Computed values

compound; symmetry; system; method; result; lab value
TlSbSeS; F-43m, cubic; -; GGA-PBE; average volume per atom 27.7 Å3/atom; -
Ra₂CaSi; P4/nmm, tetragonal; -; r²SCAN; average volume per atom 44.0 Å3/atom; -
ZrMoO2Cl4; C2/m; -; r2SCAN+D4; "density ρ 3.54 g/cm^3; energy relative to the most stable decomposition products 114 meV per atom; N(E_F) 0.06 per eV per atom"; -
CaZn5; P6/mmm; -; linear response in PBEsol; dimensionless e-ph coupling constant 0.42; -
D019 MoRh3; P63/mmc; -; r²SCAN; "density ρ 12.00 g/cm^3; energy relative to the most stable decomposition products -45 meV per atom; cohesive energy per atom 5.75 eV/atom; N(E_F) 0.84 per eV per atom"; -
Li2Ba3CuAs3; P-6m2; gap: HSE06, wavelength: 589, thickness: 500; PBE with independent particles and HSE06's gap, at 589 nm; "refractive index n (λ = 589 nm) 4.12; Δn(589 nm) 0.274"; -
ScPdSn; P-62c, hexagonal; -; a learned potential, at 300 K with vibrations, on a structure that the potential relaxed and DFT didn't; finite-temperature volume V at room temperature (MLIP, vibrations included) 19.18 Å3/atom; -
potassium hexahydroxoplumbate(IV); R-3, rhombohedral; -; a symmetry test for polarity (on r2SCAN+rVV10's structure); intrinsic coercive field 0.0 MV/cm; -
NaAgSi; F-43m, cubic; -; r²SCAN; average volume per atom 20.7 Å3/atom; -
RbTl2Cr3O12; C2/m; -; r2SCAN+rVV10; formation energy from the elements -1.65 eV/atom; -
Bi₂SnTe₄; R-3m, rhombohedral; -; optB86b-vdW; magnetic moment 0.00 μ_B/atom; -
CsK₂As₇P₄; P1, triclinic; -; r2SCAN+rVV10; "pressure derivative of the average refractive index (dn/dP) 144.47 10⁻³ per GPa; maximum stress-optic constant C 182.73 per TPa; largest longitudinal-mode acousto-optic figure of merit 764.2 10⁻¹⁵ s³/kg; maximum n⁷p²/(ρv) for Brillouin scattering 5420 10⁻⁹ m² s/kg"; -
ordered K₀.₅Li₀.₅Br; Cmc2₁, orthorhombic; -; r²SCAN; magnetic moment 0.00 μ_B/atom; -
magnesium cyanamide; R-3m, rhombohedral; -; r2SCAN+rVV10; "density ρ 2.48 g/cm^3; energy relative to the most stable decomposition products -324 meV per atom; cohesive energy per atom 5.57 eV/atom"; -
potassium azide; C2/m, monoclinic; gap: HSE06, wavelength: 589, thickness: 500; an independent-particle absorption spectrum (r2SCAN, shifted to HSE06's gap); "calculated absorption onset relative to the band gap 0.42 eV; spread of the absorption onset energy E_onset between polarisations 0.46 eV; α at λ = 589 nm 0.00 per μm; theoretical maximum solar cell efficiency for a film 500 nm thick 0.0 %; refractive index n (λ = 589 nm) 1.76; Δn(589 nm) 0.831"; KN3 (I4/mcm): size of the birefringence 0.14 (at 589 nm, approximate value)
Zn₂In(BO₃)Cl₂; R3, rhombohedral; -; r²SCAN; "density ρ 3.16 g/cm^3; energy relative to the most stable decomposition products 17 meV per atom; cohesive energy per atom 4.24 eV/atom"; -
TlGeClF₂; P2₁/m, monoclinic; -; GGA-PBE; average volume per atom 25.7 Å3/atom; -
ScTeBr; Pmmn, orthorhombic; -; r2SCAN+rVV10; "electron density-of-states effective mass 2.31 m_e; minimum directional electron effective mass 1.01 m_e; effective electron mass m_n* in the direction of largest mass 2.18 m_e; energy of the next band above the CBM at the same k-point, relative to the CBM 0.00 eV; hole density-of-states effective mass 0.97 m_e; smallest principal effective mass of holes 0.19 m_e"; -
CaZrO₂; R-3m, rhombohedral; -; r2SCAN, from the Fermi surface; average plasma frequency 4.29 eV; -
Cd₃Ti₄S₈Cl₆; P-3, trigonal; -; r2SCAN+D4; average volume per atom 22.6 Å3/atom; -
YHCl; R-3m, rhombohedral; -; r2SCAN+rVV10; formation energy from the elements -1.70 eV/atom; -
calcium stannate; R-3, rhombohedral; -; a calculation of effective masses (r2SCAN on HSE06's structure, without spin-orbit coupling); "smallest principal effective mass of holes 3.40 m_e; m_h* along the heaviest direction 4.20 m_e; energy separation to the next band at the valence band maximum 0.22 eV; minimum interband spacing to the next-higher band over near-edge electron states 3.27 eV; smallest separation ΔE_min to the next band for near-edge hole states 0.00 eV"; -
Ga₂GeS₅; Imm2, orthorhombic; -; r2SCAN, for one domain at 0 K; magnitude of the longitudinal piezoelectric coefficient d_33 along c 1.8 pC/N; -
LiCo₂Ru₂P₁₂; C2/m, monoclinic; -; r²SCAN; formation energy from the elements -0.53 eV/atom; -